At the PET-OMat-S (machine-learned potential) level, trigonal TiMoN₂ (space group P3m1, trigonal) (+2.4% biaxial (0001) strain at constant perpendicular cell length) shows an energy relative to the unstrained structure of 20.48 meV per atom and a mean in-plane normal stress in the tension-positive convention of 12.88 GPa.

According to PBE, rhombohedral Ga₂Al₃P₃As₂ (space group R3m, rhombohedral) (under uniaxial strain of +2.25% in the [0001] direction, other dimensions fixed) has an energy relative to the unstrained structure of 4.929 meV per atom and a uniaxial stress (tension positive) of 3.232 GPa.

According to SevenNet-0 (machine-learned potential), trigonal Cd₂SnSe₃ (space group P3̄m1, trigonal) (remark: without LO-TO splitting) has a highest optical phonon frequency at Γ of 169 1/cm.

At the PBE+D3(BJ) level, vacancy-ordered double perovskite caesium hexachloroplumbate(IV) (space group Fm3̄m, cubic) (under uniaxial strain of +2.25% in the [111] direction, other dimensions fixed) (remark: doubtful) shows a reciprocal of the direction-averaged inverse hole effective mass of 2.225 m0.